Crystal & Symmetry & Theory & CB-edge spin splitting Δ$_c$ from HSE06 [meV] & HSE06 k-linear spin-splitting coefficient at the CBM [eV Å] & Rashba character of the spin texture around the conduction band minimum in HSE06 [%] & Valley splitting Δ$_v$ of the valence band edge at the HSE06 level [meV] & Direct–fundamental bandgap difference ΔE$_g$ in HSE06 with SOC [eV] \\
\hline
Li$_2$BeSiSe$_4$ & I$\bar{4}$, no. 82 & HSE06 with spin-orbit coupling & 0.000 & 0.00 & 0.00 & 0.000 & 0.00 \\